Q: What does r²SCAN give for the Hg_Zn defect in Mg₂LaZn₃ (P6/mmm, #191) (site fraction 1/18)?
A: The lattice constant a is 5.641 Å, the lattice constant c is 4.461 Å, the mean distance from the doped site to its 8 nearest neighbours is 2.866 Å and the change in volume per atom is 0.918 %.

Task: estimate the r²SCAN+SOC result for Pt₅P₂ (C2/c, #15).
Answer: density of states within about 0.4 eV of the Fermi level 0.400 states/eV per atom

Q: What does rev-vdW-DF2 give for the Sb_Sn defect in HfTaSn₂S₈ (C2/m, #12) (site fraction 1/4)?
A: The density of states within about 0.4 eV of the Fermi level is 0.309 states/eV per atom.

Task: estimate the PET-OMAD-S (machine-learned potential) result for Hf3C2 (C2/m).
Answer: volume 14.7 Å³/atom